Computed values

Bi2RhTi4 in C2/c, monoclinic by r2SCAN+SOC (remark: doubtful: the average over energy may be far from the value at the Fermi level itself, and can even change the other way) -> mean density of states in a window of roughly ±0.4 eV centred on E_F 0.922 states/eV per atom
Hf3RuSZr3 in P1, triclinic by r²SCAN -> mean density of states in a window of roughly ±0.4 eV centred on E_F 0.622 states/eV per atom, Zr6RuS–Hf6RuS mixing energy (P-1 endmembers as reference) 12.05 meV per atom
PtRh2Sc in P4/mmm, tetragonal, silver substituting for rhodium (Ag_Rh), 12.5% Ag-doped by HSE06 -> mean density of states in a window of roughly ±0.4 eV centred on E_F 0.643 states/eV per atom
CsCl-type AgLa in Pm-3m, cubic by r2SCAN+SOC -> mean density of states in a window of roughly ±0.4 eV centred on E_F 0.980 states/eV per atom